Calculations on Al(N(CH3)2)3(ads) on Al3Sc(111) terminated by a mixed Al/Sc layer with rev-vdW-DF2 (remark: this method missed its lab check on binding energies) yield a harmonic Gibbs free energy of adsorption at 10 Pa and 200 °C of -0.58 eV, a harmonic Gibbs free energy of adsorption at 10 Pa and 300 °C of -0.29 eV and a harmonic Gibbs free energy of adsorption at 10 Pa and 400 °C of 0.00 eV. With r2SCAN+rVV10//rev-vdW-DF2, we obtain for SiHI3 adsorbed on Ru/Si-terminated CsCl-type RuSi(110) (remark: the same calculation in rev-vdW-DF2 missed its lab check on binding energies) a harmonic Gibbs free energy of adsorption at 10 Pa and 200 °C of 0.11 eV, a harmonic Gibbs free energy of adsorption at 10 Pa and 300 °C of 0.39 eV and a harmonic Gibbs free energy of adsorption at 10 Pa and 400 °C of 0.65 eV. With optB88-vdW//rev-vdW-DF2, we obtain for cyclo-C(CH2CH3)CH2CH2CHCHCH adsorbed on Ru(0001) (remark: the same calculation in rev-vdW-DF2 missed its lab check on binding energies) a harmonic Gibbs free energy of adsorption at 10 Pa and 200 °C of -0.98 eV, a harmonic Gibbs free energy of adsorption at 10 Pa and 300 °C of -0.69 eV and a harmonic Gibbs free energy of adsorption at 10 Pa and 400 °C of -0.40 eV. Calculations on SiCl3F* on Si-terminated PtSi(011) (setting with b < a < c) with optB88-vdW//rev-vdW-DF2 (remark: the same calculation in rev-vdW-DF2 missed its lab check on binding energies) yield a harmonic Gibbs free energy of adsorption at 10 Pa and 200 °C of 0.72 eV, a harmonic Gibbs free energy of adsorption at 10 Pa and 300 °C of 0.95 eV and a harmonic Gibbs free energy of adsorption at 10 Pa and 400 °C of 1.19 eV. With r2SCAN+rVV10//rev-vdW-DF2, we obtain for CH3NH2 adsorbed on the Al-terminated Al3Ta(110) surface (remark: the same calculation in rev-vdW-DF2 missed its lab check on binding energies) a harmonic Gibbs free energy of adsorption at 10 Pa and 200 °C of 0.06 eV, a harmonic Gibbs free energy of adsorption at 10 Pa and 300 °C of 0.30 eV and a harmonic Gibbs free energy of adsorption at 10 Pa and 400 °C of 0.54 eV. With r2SCAN+rVV10//rev-vdW-DF2, we obtain for Si-terminated TiSi(210) (lattice constants b < c < a) with adsorbed TiI4 (remark: the same calculation in rev-vdW-DF2 missed its lab check on binding energies) a harmonic Gibbs free energy of adsorption at 10 Pa and 200 °C of -1.68 eV, a harmonic Gibbs free energy of adsorption at 10 Pa and 300 °C of -1.40 eV and a harmonic Gibbs free energy of adsorption at 10 Pa and 400 °C of -1.13 eV. Calculations on C2H2 adsorbed on Mo(111) with r2SCAN+rVV10//rev-vdW-DF2 (remark: the same calculation in rev-vdW-DF2 missed its lab check on binding energies) yield a harmonic Gibbs free energy of adsorption at 10 Pa and 200 °C of -2.59 eV, a harmonic Gibbs free energy of adsorption at 10 Pa and 300 °C of -2.33 eV and a harmonic Gibbs free energy of adsorption at 10 Pa and 400 °C of -2.07 eV. With rev-vdW-DF2, we obtain for cyclo[CH2CH2CH2CHCH] adsorbed on Ni/Si-terminated NiSi(010) (axes b < a < c) (remark: this method missed its lab check on binding energies) a harmonic Gibbs free energy of adsorption at 10 Pa and 200 °C of -0.56 eV, a harmonic Gibbs free energy of adsorption at 10 Pa and 300 °C of -0.27 eV and a harmonic Gibbs free energy of adsorption at 10 Pa and 400 °C of 0.01 eV. With RPBE//rev-vdW-DF2, we obtain for Al(CH3)F2 on the Al/Ir-terminated (110) surface of IrAl (remark: the same calculation in rev-vdW-DF2 missed its lab check on binding energies) a harmonic Gibbs free energy of adsorption at 10 Pa and 200 °C of 0.07 eV, a harmonic Gibbs free energy of adsorption at 10 Pa and 300 °C of 0.35 eV and a harmonic Gibbs free energy of adsorption at 10 Pa and 400 °C of 0.62 eV. Calculations on CH3CHCH2 adsorption on Ni-terminated δ-Ni2Si(100), axes ordered b < a < c with rev-vdW-DF2 (remark: this method missed its lab check on binding energies) yield a harmonic Gibbs free energy of adsorption at 10 Pa and 200 °C of -0.10 eV, a harmonic Gibbs free energy of adsorption at 10 Pa and 300 °C of 0.15 eV and a harmonic Gibbs free energy of adsorption at 10 Pa and 400 °C of 0.40 eV. With rev-vdW-DF2, we obtain for HN(CH3)2 adspecies on the Si termination of tetragonal MoSi2(112) (remark: this method missed its lab check on binding energies) a harmonic Gibbs free energy of adsorption at 10 Pa and 200 °C of -0.10 eV, a harmonic Gibbs free energy of adsorption at 10 Pa and 300 °C of 0.15 eV and a harmonic Gibbs free energy of adsorption at 10 Pa and 400 °C of 0.40 eV. Calculations on BH3 on Ir(111) with RPBE//rev-vdW-DF2 (remark: the same calculation in rev-vdW-DF2 missed its lab check on binding energies) yield a harmonic Gibbs free energy of adsorption at 10 Pa and 200 °C of -1.01 eV, a harmonic Gibbs free energy of adsorption at 10 Pa and 300 °C of -0.76 eV and a harmonic Gibbs free energy of adsorption at 10 Pa and 400 °C of -0.52 eV. With optB88-vdW//rev-vdW-DF2, we obtain for CO2 on the Al/Co-terminated (110) surface of CoAl (remark: the same calculation in rev-vdW-DF2 missed its lab check on binding energies) a harmonic Gibbs free energy of adsorption at 10 Pa and 200 °C of 0.26 eV, a harmonic Gibbs free energy of adsorption at 10 Pa and 300 °C of 0.51 eV and a harmonic Gibbs free energy of adsorption at 10 Pa and 400 °C of 0.75 eV. With r2SCAN+rVV10//rev-vdW-DF2, we obtain for CO2 adsorbed on the Al-terminated Al3Ti(110) surface (remark: the same calculation in rev-vdW-DF2 missed its lab check on binding energies) a harmonic Gibbs free energy of adsorption at 10 Pa and 200 °C of 0.31 eV, a harmonic Gibbs free energy of adsorption at 10 Pa and 300 °C of 0.55 eV and a harmonic Gibbs free energy of adsorption at 10 Pa and 400 °C of 0.79 eV. Calculations on fluorine adatom on the (211) surface of rhodium with rev-vdW-DF2 (remark: this method missed its lab check on binding energies) yield a harmonic Gibbs free energy of adsorption at 10 Pa and 200 °C of -3.31 eV, a harmonic Gibbs free energy of adsorption at 10 Pa and 300 °C of -3.10 eV and a harmonic Gibbs free energy of adsorption at 10 Pa and 400 °C of -2.90 eV. Calculations on Hf(CH3)2Cp2 adsorbed on Hf/N-terminated HfN(100) with rev-vdW-DF2 (remark: this method missed its lab check on binding energies; the program warned about an electronic state) yield a harmonic Gibbs free energy of adsorption at 10 Pa and 200 °C of 0.28 eV, a harmonic Gibbs free energy of adsorption at 10 Pa and 300 °C of 0.55 eV and a harmonic Gibbs free energy of adsorption at 10 Pa and 400 °C of 0.82 eV.